{"formula": "rhombohedral BTO", "case": "Pt atom occupying a Ti lattice site", "xc": "HSE06", "remark": "a charge may not be stable", "FWHM at 300 K of the luminescence from hole capture by a centre of charge -1 [eV]": 0.79}